Nb replacing Zr (Nb_Zr) in BC2Hf2Zr (P3m1) (on 1 of 4 sublattice sites) was studied in DFT (PBE), where its length of lattice vector a equals 3.300 angstrom, its cell parameter along the c axis equals 8.270 angstrom, its average of the 6 shortest interatomic distances from the doping site equals 2.324 angstrom and its change in average atomic volume equals -1.501 %.